{"compound": "C7Si", "space_group": "No. 111", "system": "neutral Si vacancy defect (Vac_Si), (001)-oriented, in-plane biaxial strain of +0.8%, supercell size 32 atoms", "method": "PW91", "net spin moment of the cell [μB]": 2, "largest spin moment on one atom [μB]": 0.366}
{"compound": "(001)-oriented KNiS2 surface", "space_group": "No. 15", "system": "film thickness 10.2 Å", "method": "DFT-r2SCAN", "remark": "doubtful: it includes the strain energy of another functional's geometry", "surface energy [J/m²]": 0.5}